- orthorhombic Ga3Rh4Co (Pmmm, no. 47), (011) slab, terminated by half a layer of CoRh over RhGa: r2SCAN WF 4.17 eV
- orthorhombic GaAg2SbTe4 (Fmm2, no. 42), (111) slab, terminated by Te over Sb: r2SCAN+rVV10 WF 5.35 eV
- La3Ga2Sn3 (Cmcm), (001) surface, ending in half a plane of Ga over LaSn3: r2SCAN WF 3.98 eV
- Rh2MnAl (Fm-3m), (111) surface, ending in half a plane of Mn over Rh: r2SCAN WF 4.05 eV
- Ba6Os2ON6 (R-3), (01-12) surface, ending in 2 N over Ba2Os2N2: r2SCAN WF 2.91 eV
- cubic Al4Pt13Y6 (Im-3m, no. 229), (110) slab, terminated by Pt over 4 Pt: r2SCAN WF 4.15 eV
- hexagonal PdLaAs (P63/mmc, no. 194), (10-12) slab, terminated by PdAs over 2 La: r2SCAN WF 3.30 eV
- Sr3Al2Sn2 (Immm), (101) surface, ending in Sr over Sn: r2SCAN WF 2.64 eV
- orthorhombic Ag2Mg10Y (Fmmm, no. 69), (001) slab, terminated by half a layer of Mg over 2 Mg and 2 Mg: r2SCAN WF 3.39 eV
- hexagonal Rh6ScP4 (P-6, no. 174), (0001) slab, terminated by Rh3P3 over ScRh3P: r2SCAN WF 5.12 eV
- cubic GaNi2O4 (Fd-3m, no. 227), (110) slab, terminated by half a layer of O over half a layer of NiO and NiGaO2: r2SCAN WF 5.81 eV
- orthorhombic WTaB (Cmcm, no. 63), (110) slab, terminated by Ta over Ta: r2SCAN WF 4.26 eV
- orthorhombic IrSmSb (Pnma, no. 62), (001) slab, terminated by Sm over IrSb: r2SCAN WF 3.03 eV
- SrP3 (C2/m), (20-3) surface, ending in SrP5 over SrP: r2SCAN WF 3.75 eV
- orthorhombic Ga3PtY4 (Imm2, no. 44), (011) slab, terminated by Y over Ga and Y: r2SCAN WF 2.74 eV
- tetragonal Ca10Si6F (I-42m, no. 121), (112) slab, terminated by 2 Ca over Si: r2SCAN WF 3.06 eV
- L10 NiFe, (001) slab, terminated by Ni over Fe: r2SCAN WF 4.44 eV
- hexagonal Rh2Mg3Sc3 (P-62m, no. 189), (11-20) slab, terminated by 2 Mg over 2 Rh: r2SCAN WF 3.55 eV
- Sr2Pt2Ge (Fdd2), (100) surface, ending in Sr over Pt: r2SCAN WF 2.77 eV
- half-Heusler RuHfSb, (111) slab, terminated by Hf over Ru: r2SCAN WF 3.21 eV
- NbS2 (R-3m), (10-110) surface, ending in half a plane of S over Nb: r2SCAN+rVV10 WF 5.34 eV
- ZrGe (Pnma), (001) surface, ending in Zr over Ge: r2SCAN WF 3.77 eV
- cubic SnZnZr6 (Pm-3, no. 200), (110) slab, terminated by half a layer of Zr over ZnSn: r2SCAN WF 3.74 eV
- trigonal ordered Ba0.5Ca0.5AuIn (P-3m1, no. 164), (10-11) slab, terminated by Ca over Au: r2SCAN WF 2.64 eV